Within r²SCANh, Hg3BeSe4 (space group I-42m) is found to have a total magnetic moment per atom of 0.00 Bohr magnetons per atom.
Within r²SCAN+rVV10, V2P (space group Pnma) is found to have a total magnetic moment per atom of 0.00 Bohr magnetons per atom.
Within r²SCAN, LiHf3As4 (space group P2/c) is found to have a total magnetic moment per atom of 0.00 Bohr magnetons per atom.
Ho2CdGe2 (space group P4/mbm) was studied in r²SCAN (remark: 4f moments left out), where its total magnetic moment per atom equals 0.00 Bohr magnetons per atom.